First-principles data

We ran r2SCAN on Zr4CoCuAs2 (#6) and found that its elastic constant C11 is 274 GPa, its elastic constant C12 is 87.5 GPa, its elastic constant C13 is 80.2 GPa, its elastic constant C22 is 236 GPa, its elastic constant C23 is 108 GPa and its elastic constant C33 is 209 GPa.
When ErRh2Si2 (#139) is calculated with r2SCAN, the elastic constant C11 is 278 GPa, the elastic constant C12 is 139 GPa, the elastic constant C13 is 104 GPa, the elastic constant C33 is 289 GPa, the elastic constant C44 is 95.0 GPa and the elastic constant C66 is 135 GPa.
We ran r2SCAN on Ta2Ni3Rh3 (#47) and found that its elastic constant C11 is 386 GPa, its elastic constant C12 is 189 GPa, its elastic constant C13 is 215 GPa, its elastic constant C22 is 376 GPa, its elastic constant C23 is 199 GPa and its elastic constant C33 is 386 GPa.
When ordered CaRhAs0.5P0.5 (#26) is calculated with r2SCAN, the elastic constant C11 is 108 GPa, the elastic constant C12 is 54.2 GPa, the elastic constant C13 is 46.0 GPa, the elastic constant C22 is 194 GPa, the elastic constant C23 is 89.8 GPa and the elastic constant C33 is 188 GPa.
When Ca2Pt2In3 (C2/m) is calculated with r2SCAN, the elastic constant C46 is -0.1 GPa.
We ran r2SCAN on Sc6SbP3S2 (#12) and found that its elastic constant C11 is 199 GPa, its elastic constant C12 is 38.0 GPa, its elastic constant C13 is 42.0 GPa, its elastic constant C22 is 175 GPa, its elastic constant C23 is 71.4 GPa and its elastic constant C33 is 172 GPa.
We ran r2SCAN on Ti3CO3 (P21/m) and found that its elastic constant C46 is -15.0 GPa.
We ran r2SCAN+rVV10 on C18H42N4O4 (#2) and found that its elastic constant C11 is 42.9 GPa, its elastic constant C12 is 19.0 GPa, its elastic constant C13 is 10.4 GPa, its elastic constant C22 is 45.2 GPa, its elastic constant C23 is 18.0 GPa and its elastic constant C33 is 20.9 GPa.
We ran r2SCAN on K2CdPt2O6 (C2/m) and found that its elastic constant C11 is 187 GPa, its elastic constant C12 is 79.1 GPa, its elastic constant C13 is 43.0 GPa, its elastic constant C22 is 201 GPa, its elastic constant C23 is 45.8 GPa and its elastic constant C33 is 107 GPa.
When titanium(IV) oxide (#62) is calculated with r2SCAN, the elastic constant C44 is 53.6 GPa, the elastic constant C55 is 25.7 GPa and the elastic constant C66 is 24.0 GPa.
When LiB6C (#38) is calculated with r2SCAN, the elastic constant C11 is 597 GPa, the elastic constant C12 is 15.6 GPa, the elastic constant C13 is 73.5 GPa, the elastic constant C22 is 388 GPa, the elastic constant C23 is 60.7 GPa and the elastic constant C33 is 588 GPa.
We ran r2SCAN+U on SrNiF5 (#14) and found that its elastic constant C44 is 28.5 GPa, its elastic constant C55 is 35.0 GPa, its elastic constant C66 is 39.4 GPa, its elastic constant C15 is 2.6 GPa, its elastic constant C25 is 2.0 GPa and its elastic constant C35 is -12.4 GPa.